rev-vdW-DF2 run on Rh(CH2CHCHCH2)Cp adsorbed on Rh(211) precovered with 11.2 H per nm², 1.78 nm² surface supercell finished: minimum Rh-Rh bond length between adsorbate and surface = 2.64 Å, smallest bond length between C of the adsorbate and Rh of the surface = 2.12 Å, longest C-C bond length in the adsorbate = 1.49 Å, longest rhodium-carbon bond length in the adsorbate = 2.37 Å